Q: What does PBEsol on HSE06 geometries give for a Ti–H defect pair (Ti$_{\mathrm{Hf}}$–H$_{\mathrm{i}}$) in polar orthorhombic hafnium oxide in Pca2$_1$ (charge +2, spin 1/2, about C1 symmetry, nucleus: Ti with 7 O at 1.89 to 2.43 Å and 1 H at 2.33 Å, part of the defect, 2.07 Å from the atom with the most spin) (remark: not checked against measurements; the electron may be partly the host's own)?
A: The quadrupole coupling eQVzz/h of ⁴⁷Ti is 38.7 MHz.

Task: estimate the hybrid DFT (HSE06) result for a Si–Ti defect pair (Si$_{\mathrm{C}}$–Ti$_{\mathrm{Si}}$) in 4H-silicon carbide (4H polytype, charge +1, spin 1/2, on the quasi-cubic site of C and the quasi-cubic site of Si, about C3v symmetry, nucleus: Ti with 4 C at 1.97 to 2.16 Å and 4 Si at 2.49 to 2.57 Å, part of the defect, 2.49 Å from the atom with the most spin) (remark: not checked against measurements).
Answer: quadrupole coupling eQVzz/h of ⁴⁷Ti 25.7 MHz and field-gradient asymmetry η 0.00

Task: estimate the DD-PBE0 on HSE06 geometries result for Ag on Ti's site in tetragonal SrTiO3 in I4/mcm (charge -2, spin 1/2, about Ci symmetry, nucleus: Ti with 6 O at 1.84 to 2.01 Å, 3.89 Å from the atom with the most spin, mean of 2 alike) (remark: not checked against measurements; some of the distortion may be the host's own).
Answer: quadrupole coupling eQVzz/h of ⁴⁷Ti -20.1 MHz

Q: What does r2SCAN on HSE06 geometries give for a Ti–O defect pair (Ti$_{\mathrm{Ga}}$–O$_{\mathrm{i}}$) in β-gallium oxide in C2/m (charge 0, spin 1/2, on the Ga site with 6 O at a mean 2.00 Å, about C1 symmetry, nucleus: Ti with 7 O at 1.92 to 2.22 Å, part of the defect, 1.93 Å from the atom with the most spin) (remark: not checked against measurements; this charge is never the stable one)?
A: The quadrupole coupling eQVzz/h of ⁴⁷Ti is 26.7 MHz.

Q: What does DD-PBE0 on HSE06 geometries give for Ni substituting for Ti (Ni$_{\mathrm{Ti}}$) in rutile (titanium dioxide) (charge -2, spin 1, about D2h symmetry, nucleus: Ti with 6 O at 1.87 to 2.01 Å, 2.9 Å from the atom with the most spin, mean of 2 alike) (remark: not checked against measurements)?
A: The quadrupole coupling eQVzz/h of ⁴⁷Ti is 20.4 MHz.

Task: estimate the r2SCAN on HSE06 geometries result for a N–Ti defect pair (N$_{\mathrm{O}}$–Ti$_{\mathrm{In}}$) in bixbyite indium oxide (charge +1, spin 1/2, on the In site with 6 O at a mean 2.19 Å, about C1 symmetry, nucleus: Ti with 5 O at 1.90 to 2.19 Å and 1 N at 2.02 Å, part of the defect, 2.02 Å from the atom with the most spin) (remark: not checked against measurements; this charge is never the stable one).
Answer: quadrupole coupling eQVzz/h of ⁴⁷Ti -23.2 MHz